Simulation summary

- cubic cadmium sulphide (F$\bar{4}$3m), titanium atom occupying a cadmium lattice site: HSE06 d$_{min}$(Ti–S), q = +2 2.28 angstrom, off-center displacement of Ti (charge state +2) 0.03 angstrom, d$_{min}$(Ti–S), q = +1 2.40 angstrom, off-center displacement of Ti (charge state +1) 0.04 angstrom, d$_{min}$(Ti–S), q = 0 2.49 angstrom, off-center displacement of Ti (charge state 0) 0.03 angstrom
- 3R-MoS2 (R3m), interstitial Ti: r²SCAN+rVV10 d$_{min}$(Ti–S), q = +2 2.42 angstrom